Computed values

Within r2SCAN meta-GGA, the cubic LiYB₁₂ (100) surface in Fm-3m, no. 225 is found to have an electron work function of 4.43 eV. rhombohedral Fe₄CoAl₂ in R-3m, no. 166 was studied in DFT (PBEsol), where its average current spin polarisation with electron–phonon scattering alone equals 26 %, its max. current spin polarization P_max over all directions (e–ph scattering only) equals 71 %, its absolute value of the average spin polarisation of the phonon-limited current equals 26 % and its e-ph-limited resistivity at room temperature, minimised over current direction equals 25.69 μΩ-cm. rhombohedral LiSmTe₂ in R-3m, no. 166 was studied in r2SCAN meta-GGA, where its volumetric mass density equals 5.70 g cm⁻³ and its energy relative to competing phases equals -25 meV/atom. Within r2SCAN meta-GGA, CsPb12 in I4/mmm is found to have a mean atomic volume of 34.0 Å3/atom.